| Crystal | Space group | Case | Theory | Remark | Result |
|---|---|---|---|---|---|
| Cu | Fm-3m | ordered alloy with Li on 1 of 16 Cu sites, neutral Cu15Li cell of symmetry Im-3m, in tension along [110], other stresses relaxed | r2SCAN | not checked against measurements; earlier instabilities weren't tested | ideal tensile strength (first peak of the true stress) 5.05 GPa; engineering tensile strain at the peak stress 7.5 %; change in the ideal tensile strength from the pure host's -7.1 % |
| Ru | P6_3/mmc | ordered alloy with Mg on 1 of 16 Ru sites, charge-neutral Ru15Mg cell with P-6m2 symmetry, under [0001] uniaxial tensile stress, remaining stresses zero | PBEsol | not checked against measurements; earlier instabilities weren't tested; the pure host has one before its peak | ideal tensile strength (first peak of the true stress) 33.5 GPa; engineering tensile strain at the peak stress 15 %; change in the ideal tensile strength from the pure host's -29.7 % |
| Ni2Al3 | P-3m1 | D5₁₃ structure, uniaxial tension along [0001], all other stress components relaxed | PBEsol | the same calculation in r2SCAN missed its lab check | ideal tensile strength (first peak of the true stress) 22.7 GPa |
| Pt | Fm-3m | tensile axis ∥ [111], all other σ_ij = 0 | r2SCAN | this method missed its lab check; a lower, probably false magnetic state was set aside; sensitive to the electronic smearing; in r2SCAN an instability sets in before the peak | ideal tensile strength (first peak of the true stress) 22.8 GPa; ratio of the ideal strength to the Young's modulus 0.157 |
| Ag | Fm-3m | tensile axis ∥ [211], all other σ_ij = 0 | PBEsol | the same calculation in r2SCAN missed its lab check; in r2SCAN an instability sets in before the peak | ideal tensile strength (first peak of the true stress) 8.07 GPa |
| CdSe | F-43m | tensile axis ∥ [111], all other σ_ij = 0 | HSE06 on r²SCAN geometries | the same calculation in r2SCAN missed its lab check | ideal tensile strength (estimated at r2SCAN's peak strain) 8.08 GPa |
| CaO | Fm-3m | tensile axis ∥ [111], all other σ_ij = 0 | HSE06 on r²SCAN geometries | the same calculation in r2SCAN missed its lab check; in r2SCAN an instability sets in before the peak | ideal tensile strength (estimated at r2SCAN's peak strain) 55.7 GPa |
| BeTe | F-43m | in tension along [110], other stresses relaxed | HSE06 on r²SCAN geometries | the same calculation in r2SCAN missed its lab check | ideal tensile strength (estimated at r2SCAN's peak strain) 12.3 GPa |
| Mo | Im-3m | ordered alloy with Mg on 1 of 16 Mo sites, Mo15Mg (Pm-3m), neutral cell, [100] uniaxial tension with lateral and shear stresses relaxed | r2SCAN | not checked against measurements; earlier instabilities weren't tested | ideal tensile strength (first peak of the true stress) 26.8 GPa; engineering tensile strain at the peak stress 13.6 %; change in the ideal tensile strength from the pure host's -15.1 % |
| MoSi2 | P6_222 | C40-type structure, tensile axis [10-10], uniaxial stress state | RPBE | the same calculation in r2SCAN missed its lab check; treated as a metal, though r2SCAN gives it a small gap | ideal tensile strength (first peak of the true stress) 22.4 GPa |
| TiSi2 | Cmcm | C49, axes ordered a < c < b, [010] uniaxial tension, transverse and shear stresses relaxed | RPBE | the same calculation in r2SCAN missed its lab check | ideal tensile strength (first peak of the true stress) 20.0 GPa |
| Co | P6_3/mmc | tensile axis ∥ [2-1-10], all other σ_ij = 0 | PBEsol | this method missed its lab check; the functionals may not fail in the same way | ideal tensile strength (first peak of the true stress) 13.3 GPa; ratio of the ideal strength to the Young's modulus 0.042 |
| GaAs | F-43m | ordered alloy with Sn on 1 of 8 Ga sites, neutral Ga7SnAs8 cell of symmetry F-43m, in tension along [111], other stresses relaxed | HSE06 on r²SCAN geometries | not checked against measurements; earlier instabilities weren't tested | ideal tensile strength (estimated at r2SCAN's peak strain) 11.0 GPa |
| InP | F-43m | ordered alloy with C on 1 of 8 In sites, charge-neutral In7CP8 cell with R3m symmetry, under [111] uniaxial tensile stress, remaining stresses zero | PBEsol | not checked against measurements; may be of another magnetic state; the cell distorts with no load, and only one orientation of that was followed; earlier instabilities weren't tested | ideal tensile strength (first peak of the true stress) 9.02 GPa; engineering tensile strain at the peak stress 17.5 %; change in the ideal tensile strength from the pure host's -28.0 % |
| V2AlC | P63/mmc | MAX-phase structure, in tension along [2-1-10], other stresses relaxed | r2SCAN | this method missed its lab check; run without spin, though a magnetic state lies lower at the highest stress; in r2SCAN an instability sets in before the peak | ideal tensile strength (first peak of the true stress) 34.2 GPa; ratio of the ideal strength to the Young's modulus 0.110 |
| La2O3 | P-3m1 | A-type structure, in tension along [2-1-10], other stresses relaxed | PBEsol | the same calculation in r2SCAN missed its lab check; in r2SCAN an instability sets in before the peak | ideal tensile strength (first peak of the true stress) 16.1 GPa |
| InAs | F-43m | in tension along [210], other stresses relaxed | r2SCAN | this method missed its lab check | ideal tensile strength (first peak of the true stress) 10.1 GPa; ratio of the ideal strength to the Young's modulus 0.155 |
| CdTe | F-43m | tensile axis ∥ [210], all other σ_ij = 0 | RPBE | the same calculation in r2SCAN missed its lab check | ideal tensile strength (first peak of the true stress) 4.91 GPa |
| BeO | P6_3mc | wurtzite phase, under uniaxial tensile stress in the [10-10] direction | RPBE | the same calculation in r2SCAN missed its lab check | ideal tensile strength (first peak of the true stress) 31.8 GPa |
| BAs | F-43m | under a constant hydrostatic tension of 2 GPa, in tension along [100], other stresses relaxed, stress and strain counted from the hydrostatic state | RPBE | not checked against measurements | ideal tensile strength (first peak of the true stress) 42.4 GPa; engineering tensile strain at the peak stress 30 % |
| Σ9 (221)[1-10] symmetric tilt grain boundary in fcc Ir | - | pulled perpendicular to the grain boundary at fixed cross-section and 0 K, 76-site bicrystal cell, 5.4 Å across at minimum, grains 13 Å thick, energy cutoff of 450 eV | RPBE | not checked against measurements; usually a few % past an instability | ideal tensile strength (the highest normal stress) 28.6 GPa |
| ZrN | Fm-3m | pulled along [111] under a steady isostatic pressure of 8 GPa, otherwise free to deform, stress and strain zeroed after pressurization | RPBE | not checked against measurements; in r2SCAN an instability sets in before the peak | ideal tensile strength (first peak of the true stress) 93.3 GPa; engineering tensile strain at the peak stress 42.5 % |
| RuO2 | P4_2/mnm | rutile-type, [110] uniaxial tension, all other stress components relaxed | r2SCAN | this method missed its lab check; run without spin, though a magnetic state lies lower at the highest stress; in r2SCAN an instability sets in before the peak; the crystal gives way abruptly | ideal tensile strength (first peak of the true stress) 28.4 GPa |
| GaSb | F-43m | relaxed [111] tensile loading at a fixed hydrostatic pressure of −2 GPa, stress and strain measured from equilibrium at that pressure | HSE06 on r²SCAN geometries | not checked against measurements | ideal tensile strength (estimated at r2SCAN's peak strain) 7.54 GPa |